{"formula": "Zr2FeIn intermetallic", "sg": "P4/mmm", "xc": "r2SCAN + spin-orbit coupling", "spin magnetisation [T]": 0.14}